Simulation summary

Formula & Space group & Functional & Hole eff. mass (directional harmonic avg.) [m0] \\
\hline
tetragonal AgCu2VSe4 & P-42m & TASK & 0.653 \\